Ag7(SeO4)4 (space group Pm) by r2SCAN meta-GGA (remark: the magnetic order is undecided) → magnetization M 0.04 μ_B/atom